HSE06 on r2SCAN geometries run on non-crystalline InGaZnO4 formed by cooling at 270 kelvin per picosecond, O atom (bonded to 1 In, 1 Ga and 1 Zn at 1.83 to 2.11 Å), undefected host, quenched structure no. 1 (remark: such values missed their lab check; a learned potential made the glass) finished: C_Q(¹⁷O) = 5.31 MHz